Calculated properties

Compound	Symmetry	Case	Functional	Remark	Result
MgAl2O4 spinel	Fd-3m	Gd on Al's site	r²SCAN	-	shortest Gd–O separation, defect charge +1 2.14 angstrom; displacement of Gd from the lattice site in charge state +1 0.02 angstrom; shortest Gd–O separation, defect charge 0 2.21 angstrom; displacement of Gd from the lattice site in charge state 0 0.00 angstrom
zinc-blende SiGe	F-43m	Pd on Si's site, an ordered alloy, charge -2, atom: Ge with 3 Si at 2.35 to 2.40 Å and 1 Pd at 2.39 Å, 2.4 Å from the defect	r2SCAN ΔSCF	such values missed their lab check; the ground state's spin is unsure; one k-point can split like atoms by about 0.3 eV	Ge 2p binding energy shift with respect to the pristine bulk -1.26 eV; Ge 2p BE shift due to initial-state effects, relative to the perfect lattice -1.15 eV; final-state contribution to the Ge 2p core-level shift relative to the perfect crystal -0.11 eV
Rh(100) surface reaction RhO(hfac)* → Rh(hfac)* + O*	-	hfac: hexafluoroacetylacetonate	harmonic transition-state theory on rev-vdW-DF2	this method missed its lab check on barriers; a bond is so stretched that an adsorbate may be little more than its pieces	log10 of the reverse rate coefficient in s⁻¹ per surface site at 300 °C, for unit coverages of the reacting species 9.4
reaction H2O* + O* → 2 OH* on Ru/Si-terminated CsCl-type RuSi(110) precovered with 14.4 Si per nm²	-	0.97 nm² cell	RPBE//rev-vdW-DF2	the surface itself rearranges	E_TS − E_IS, with the reactants adsorbed separately as the initial state 0.62 eV
amorphous multicomponent oxide with In, Ga and Zn cations in a mole ratio of 2:3:1	-	Ga atom (bonded to 5 O; 3.89 Å from the defect) at an O vacancy with one H 3.0 Å away (charge -1; as H on metal; the missing O was bonded to 2 Ga and 1 Zn; the metals nearest to the vacant site are Zn at 1.8 Å, In at 2.0 Å, In at 2.5 Å, Ga at 3.3 Å and Ga at 3.5 Å)	HSE06 on r2SCAN geometries	such values missed their lab check; a learned potential made the glass; metals trap two of the electrons, and in HSE06 such forms are almost never as stable as charge +1; includes a lasting rearrangement of the glass	⁷¹Ga NMR quadrupolar coupling parameter C_Q -12.2 MHz
Nb_6 on clean monoclinic HfO2(-111)	-	lowest heaped or upright form	r2SCAN+rVV10	-	d_min(Nb-Nb) in the cluster 2.29 angstrom; d_min to surface O 2.14 angstrom; q_B(cluster) 1.14 e; Hirshfeld-partitioned net spin moment on the supported cluster 0.1 μ_B; energy to detach the cluster from the support with its shape held frozen (positive if bound) 8.74 eV
Ga2O3 in the amorphous state	-	Ga atom (bonded to 5 O at 1.86 to 2.02 Å), defect-free, quenched sample 6	LAK on r2SCAN geometries	such values missed their lab check; a learned potential made the glass	⁷¹Ga NMR quadrupolar coupling parameter C_Q -12.0 MHz
bare (-111) surface of monoclinic ZrO2	-	Mo atom (bonded to O and 4 Cl, and to O of the surface) of intact adsorbed MoOCl4, coverage 0.75 per nm²	r2SCAN+rVV10	partly dissociated, with a bond stretched by over 18%	bond distance R(Mo–O) 1.66 angstrom; Mo-Cl bond length (min) 2.28 angstrom; max. Mo-Cl bond distance 2.70 angstrom; r(Mo_ads–O_surf) 1.83 angstrom; height above the topmost non-hydrogen atom of the adsorbate-free surface 1.9 angstrom
β-silicon nitride	P6_3/m	pair made of a N monovacancy and Si-site P (VN–PSi), on the N site with 3 Si neighbours at a mean 1.74 Å, net spin 1 μB at charge +1 and 0 μB at charge 0	HISS	one charge is never the lowest (negative U); such barriers missed their lab check, and real ones can be far lower	classical h⁺ capture barrier (CCD curve crossing, q_initial = 0) 0.40 eV; Marcus barrier height for hole trapping at the defect with charge 0 0.22 eV
gaseous MoOCl3	-	name: trichlorooxomolybdenum	binary-encounter-Bethe (BEB) theory on G0W0 levels//ωB97X-D3(BJ)	not checked against measurements	k_ion (Maxwellian electrons, k_BT = 2 eV) 2.6e-16 m³/s; k_ion (Maxwellian electrons, k_BT = 3 eV) 2.6e-15 m³/s; k_ion (Maxwellian electrons, k_BT = 5 eV) 1.9e-14 m³/s; k_ion (Maxwellian electrons, k_BT = 10 eV) 1.1e-13 m³/s
CoSi	P213	S trapped at a vacancy of Co, S next to 3 Co and 5 Si	r²SCAN	not checked against measurements; the small cell strains the interstitial, raising its energy	interstitial S–vacancy binding energy without zero-point correction (positive = attractive) 3.18 eV; interstitial S–vacancy binding energy including zero-point energy (positive = attractive) 3.21 eV
α-quartz silicon dioxide	-	pair made of a Si monovacancy and Si-site P (VSi–PSi), net spin 1 μB at charge 0 and 0 μB at charge -1, in a metastable form at charge -1	HISS	the carrier moves to other atoms on the way, and a lower barrier may exist; one vibration describes it poorly; such barriers missed their lab check, and real ones can be far lower	Marcus barrier height for hole trapping at the defect with charge -1 0.90 eV
a-InZnO (In:Zn = 1:1)	-	O atom (bonded to 2 In and 2 Zn; 3.31 Å from the defect) at an O vacancy (charge +2; the missing O was bonded to 4 In; nearest metals In at 2.6 Å, In at 2.7 Å, In at 2.7 Å, In at 2.8 Å and Zn at 3.4 Å)	r²SCAN	not checked against measurements; a learned potential made the glass; includes a lasting rearrangement of the glass; without the cell's charged background, about 0.2 eV higher per unit of positive charge; with the core hole its sign may differ	initial-state O 1s core-level binding energy shift relative to the O average in the defect-free film -0.20 eV; change in the atom's initial-state O 1s binding energy on introducing the defect 0.02 eV
fluorine solute at the Σ5 (210)[001] coincidence-site-lattice symmetric tilt boundary in bcc tungsten	-	substituting on the most compressed W site, one solute atom per 0.90 nm²	r²SCAN	this method missed its lab check; the solute relaxes over 1 Å off that site	segregation energy ΔE_seg from a bulk W substitutional site (negative if bound) -2.08 eV
wurtzite GaN with 4.17% Li and 8.33% Ti on the cation sublattice	-	stress-free, one quasi-random Ga42Ti4Li2N48 cell, uniform polarization reversal through the layered hexagonal structure	GGA-PBEsol	the same calculation in r2SCAN+rVV10 missed its lab check; real films switch at far lower fields	intrinsic E_c from the steepest slope of the path (forward) 32.9 MV/cm; intrinsic coercive field from the maximum slope of the switching path, backward 32.3 MV/cm
CH3N(CH)CH* dissociation into CH3NCH* and CH* on the Al/Ru-terminated RuAl(110) surface	-	-	RPBE//rev-vdW-DF2	not checked against measurements	surface reaction energy ΔE, each adsorbate in its own cell -0.89 eV
aqueous cleavage of the Si-Ge bond of SiH-Ge at a corner of a ten-atom cage cut from silicon and capped with H, as on a (111) face, with Si elsewhere (a cluster model of SiGe) by HF2⁻	-	3 further explicit waters, etchant at 1 mol/L, associative path	PBE0-D3(BJ)/SMD//B3LYP-D4	this method missed its lab check; rough, as its top isn't a saddle; ωB97M-V's barriers for Ge and SiGe are far above those from measured etch rates	maximum Gibbs energy rise from the reactants or any minimum to a later transition state at 25 °C 100.2 kJ/mol; base-10 logarithm of the per-bond Eyring rate in s⁻¹ at 25 °C and an etchant concentration of 1 mol L⁻¹ -4.8
a-GaZnO (Ga:Zn = 5:1)	-	Ga atom (bonded to 5 O; 3.86 Å from the defect) at interstitial H (charge -1; as H on metal; nearest metals Ga at 1.6 Å, Zn at 2.0 Å, Ga at 3.1 Å, Zn at 3.1 Å and Zn at 3.2 Å)	HSE06 on r2SCAN geometries	such values missed their lab check; a learned potential made the glass; usually not the lowest form at this charge; includes a lasting rearrangement of the glass	⁷¹Ga NMR quadrupolar coupling parameter C_Q 12.4 MHz
CH2CH* → CH2* + CH* on the Mo/Si-terminated tetragonal MoSi2(110) surface	-	-	rev-vdW-DF2	-	C···C distance in the TS, breaking bond 1.97 angstrom; ν_imag of the transition state (magnitude, slab frozen) 499 1/cm; total net Bader charge of the adsorbed species in the TS geometry -1.84 e; ZPE(TS) − ZPE(reactant state) -0.08 eV
one Ag atom on free-standing pristine monolayer InSe	-	-	rev-vdW-DF2 on r2SCAN+rVV10 geometries	the same calculation in r2SCAN+rVV10 missed its lab check	E_b at the lowest-energy site, relative to the free atom (positive = bound) 0.76 eV
silicon (Si)	-	pair made of substitutional S and substitutional In (SSi–InSi), charge 0, spin 1/2, about C3v symmetry, nucleus: Si with 4 Si at 2.35 to 2.37 Å, 3.76 Å from the atom with the most spin, mean of 6 alike	DD-PBE0 on HSE06 geometries	probably depends on the cell's size	atomic spin population (Voronoi partitioning) 0.015 electrons
a-InGaO (In:Ga = 1:2)	-	In atom (bonded to 5 O; 2.93 Å from the defect) at interstitial H (charge -1; as a hydroxyl; nearest metals Ga at 2.4 Å, Ga at 2.5 Å, Ga at 2.5 Å, In at 2.9 Å and Ga at 3.2 Å)	r²SCAN	such values missed their lab check, which had only other elements; a learned potential made the glass; metals trap two of the electrons, and in HSE06 such forms are almost never as stable as charge +1	¹¹⁵In NQCC (C_Q) 357 MHz; electric-field-gradient (EFG) asymmetry η 0.26
solid Cu2O	Pn-3m	etch reaction 1/2 Cu2O(s) + HCl(g) + CO(g) → CuCl(CO)(g) + 0.5 H2O(g)	RPBE//r2SCAN+rVV10	only r2SCAN+rVV10 has a lab check's verdict	overall energy of reaction per atom etched -1.04 eV
the aqueous oxidation of the Si-Ge bond of SiH2(GeH3)-GeH3 (a cluster model of SiGe) by H2O2	-	1 further explicit water, etchant at 1 mol/L, one-step oxidation	DLPNO-CCSD(T)/CBS//B3LYP-D4 plus ωB97M-V/SMD solvation	this method missed its lab check; ωB97M-V's barriers for Ge and SiGe are far above those from measured etch rates	maximum Gibbs energy rise from the reactants or any minimum to a later transition state at 25 °C 151.1 kJ/mol; base-10 logarithm of the per-bond Eyring rate in s⁻¹ at 25 °C and an etchant concentration of 1 mol L⁻¹ -13.7